Calculated properties

At the SCAN+rVV10 level, AlCTaZr (space group P$\bar{6}$m2) shows a density of states within about 0.2 eV of the Fermi level of 0.377 states/eV per atom and an energy relative to the P63mc structure of 9.99 meV/atom.
At the DFT-HSE06 level, Cd$_4$STe$_4$Zn (space group R3m) ((11$\bar{2}$0)-plane biaxial strain: -1%) shows a lowest optical phonon at the zone centre (negative if imaginary) of 22.64 cm⁻¹.
At the rev-vdW-DF2 level, AuTa$_2$Zr$_2$ (space group I4/mmm) shows a density of states within about 0.2 eV of the Fermi level of 0.987 states/eV per atom.
At the r2SCAN+rVV10+SOC level, CaI$_3$Tl (space group P2$_1$/m) shows a volume of 40.8 Å³ per atom.
At the vdW-DF3-opt1 level, rock-salt SnTe (space group Fm-3m) (-2.25% uniaxial strain along [001], other dimensions held) shows a lowest optical phonon at the zone centre (negative if imaginary) of 14.34 cm⁻¹.
According to r2SCAN+rVV10, As$_6$PbSn$_5$ (space group Cm) has an energy of formation of -0.04 eV per atom.
At the DFT-r2SCAN level, NaLi2BiI6 (space group R3) (remark: without LO-TO splitting) shows a top optical phonon of 202 cm⁻¹.
At the AM05 level, hcp titanium (+1% axial strain in the [11$\bar{2}$0] direction) shows a density of states within about 0.2 eV of the Fermi level of 1.147 states/eV per atom, a mean Fermi velocity of 2.659 10⁵ m/s, an energy relative to the unstrained cell of 0.619 meV/atom and a uniaxial stress, positive in tension of 1.310 GPa.
According to DFT-r2SCAN, MnSnO3 (space group R-3) (on the lattice of MgSnO3) has a largest spin moment on one atom of 4.291 μB.
According to PET-OMAD-S (machine-learned potential), AlGePt (space group F$\bar{4}$3m) has a volume of 17.2 Å³ per atom.
According to DFT-PBEsol, K$_2$Li$_2$SnTe$_4$ (space group Fmm2) (+3.6% (001) biaxial strain, out-of-plane dimension fixed) has a lowest optical phonon at the zone centre (negative if imaginary) of 41.56 cm⁻¹.
According to DFT-PBEsol, Mn2Au3Cu (space group P4/mmm) has a bulk modulus of 149 GPa.